Simulation summary

unsupported 6-cation-layer (010) slab cleaved from ferroelectric o-HfO$_2$ (Pca21), polar axis c, with 4 H2O taken up on each face per 26 Å² cell by PBEsol on r2SCAN+rVV10 geometries (remark: not checked against measurements; some molecules are loosely bound and turn easily; sensitive to the arrangement of H) => magnitude of the difference between its faces' vacuum levels 0.00 eV
a free-standing (001) film of 4 cation layers cut from tetragonal (P42/nmc) Hf0.5Zr0.5O2, indexed on a 3.6 × 3.6 × 5.2 Å cell, Hf and Zr in alternate planes, with 2 H2O taken up on each face per 26 Å² cell by HSE06 on r2SCAN+rVV10 geometries (remark: not checked against measurements; it may have no barrier to the lower form; sensitive to the arrangement of H; only metastable) => magnitude of the difference between its faces' vacuum levels 0.60 eV, change in ionisation energy from the bare film (from the bulk band edge, mean of both faces) -2.38 eV
a free-standing (201) film of 8 cation layers cut from antipolar orthorhombic (Pbca) ZrO2, indexed on a 10.1 × 5.3 × 5.1 Å cell, with 3 H2O taken up on each face per 75 Å² cell by r2SCAN+rVV10 (remark: not checked against measurements; sensitive to the arrangement of H) => magnitude of the difference between its faces' vacuum levels 0.00 eV, change in ionisation energy from the bare film (from the bulk band edge, mean of both faces) 0.39 eV